## GaAl2N3 [I4/mmm], at 10 GPa
PBEsol results
atomic volume: 8.4 Å3/atom